Calculated properties

AgFrO (I4/mmm) by HSE06 -> calculated bandgap energy 2.47 eV